DFT results

With transition-state theory on rev-vdW-DF2//r2SCAN+rVV10, we obtain for the reaction C6H18NSi2* → CH3* + C5H15NSi2* at a full inhibitor layer of hexamethyldisilazane (bound by SiMe3(NHSiMe3) → Si2C6H18N* + ½ H2; 1.7 per nm²) on bare TiN(100) (1.78 nm² cell) (remark: r2SCAN+rVV10 missed its lab check on layers' densities and losses; an unconfirmed saddle; the products may lie far above their lowest places; the saddle may be that of another motion; with estimated vibrations) a base-10 logarithm of the reverse rate coefficient in s⁻¹ at 250 °C of 6.7.